Simulation summary

Crystal	Space group	Case	Method	Remark	Result
ScInGa2O6	Imm2	-	r2SCAN	-	atomic volume 11.3 Å3/atom
wolfram (W)	-	substitutional Sn dopant, on 1 of 54 sublattice sites	r2SCAN	doubtful	substitution energy 1.42 eV
InTa3	Pm-3n, #223	neutral antisite Ta on the In sublattice, 32-atom supercell	PBEsol	-	DOS within ~0.4 eV of EF 1.082 states/eV per atom
pyrite lithium superoxide	-	(001) surface plane, thickness t = 9.6 Å	r2SCAN+rVV10	-	VBM depth below vacuum 5.11 eV
LiTl2TiCl6	R-3	neutral Tl vacancy, 40-atom cell	r2SCAN	-	spin polarization near the Fermi level 95.32 %; total spin magnetic moment of the cell 3 μB; largest local spin magnetic moment μ_spin 0.753 μB
antimony(III) selenide (Sb2Se3)	P2_1/m, #11	-	rev-vdW-DF2	-	calculated energy separation between the highest filled and lowest empty states 0.196 eV
In2SrP2	R-3m, #166	-	r2SCAN+D3(BJ)-ATM	-	hole conductivity effective mass (directional harmonic mean) 0.152 m_e
Ga2Au2Ba	I4/mmm, #139	neutral vacant Ga site, 25-atom supercell	HSE06	-	DOS within ~0.4 eV of EF 0.458 states/eV per atom
Pt3TaS4Se4	P3m1, #156	-	rVV10	-	DOS within ~0.4 eV of EF 0.275 states/eV per atom
PtRh2Cr	P4/mmm, #123	Co substituting for Rh, on 1 of 16 sublattice sites	r2SCAN	doubtful	DOS within ~0.4 eV of EF 1.006 states/eV per atom; spin polarization near the Fermi level 34.80 %; total spin magnetic moment of the cell 17.66 μB; largest local spin magnetic moment μ_spin 2.889 μB
InZn2PN4	Pmn2_1, #31	-	PBEsol	-	bulk elastic modulus 177 GPa
InZr2N	R-3m, #166	-	PBEsol	-	DOS within ~0.2 eV of EF 0.432 states/eV per atom; mean carrier speed at the Fermi energy 3.784 10⁵ m/s
FeNaCs2Br6	I4/mmm, #139	Rb substituting for Cs, on 1 of 6 sublattice sites	PBEsol	not the ground state	calculated largest energy gap near the Fermi level 0.405 eV; calculated energy separation between the highest filled and lowest empty states 0.405 eV
WTi6O12	R-3, #148	(10-11) surface plane, thickness t = 11.3 Å	r2SCAN	doubtful	largest local spin magnetic moment μ_spin 0.444 μB
Ga3ZnMo2Ta4	Amm2, #38	-	PET-OMAD-S (machine-learned potential)	doubtful: the cell and its end members may not have kept one structure	E_mix (ref. Ta2MoGa2 and Ta2MoZn2, both P4/mbm) -11.44 meV/atom
VWS3Se	Imm2, #44	Cl substituting for S (site 2 of 3), on 1 of 12 sublattice sites	r2SCAN	-	DOS within ~0.4 eV of EF 0.179 states/eV per atom; spin polarization near the Fermi level -51.41 %; total spin magnetic moment of the cell 2.908 μB; largest local spin magnetic moment μ_spin 0.887 μB
VNbTa3	C2/m, #12	-	PBEsol	-	formation energy 0.04 eV/atom
Nb3In	P4/mmm	Sn substituting for In, 1 in 8	HSE06	-	DOS within ~0.4 eV of EF 0.477 states/eV per atom
AgY4SeS2	P2/m, #10	neutral antisite Ag on the Se sublattice, 32-atom supercell, referenced to the pure elements	r2SCAN	-	defect formation energy 3.76 eV
ordered W0.625Mo0.375	P4/mmm, #123	(110) surface plane, thickness t = 4.4 Å	HSE12s	-	E_vac − EF 4.59 eV
Sc3Mg5	Cmmm, #65	neutral vacant Mg site (site 3 of 3), 32-atom supercell, Mg-rich conditions	PBEsol	-	defect formation energy 1.55 eV
PrCrO4	I41/amd	(100) surface, 10.8 Å film	PBEsol	-	net magnetization 0.50 μB/atom
RhZrAs	P31m, #157	neutral vacant As site (next to 3 Rh and 6 Zr), 27-atom supercell	PBEsol	doubtful: the average over energy may be far from the value at the Fermi level itself, and can even change the other way	DOS within ~0.4 eV of EF 0.653 states/eV per atom
MgLaZn2In	I-4m2	(100) surface, 8.8 Å film	MS0	doubtful: it includes the strain energy of another functional's geometry	specific surface energy 1.09 J/m^2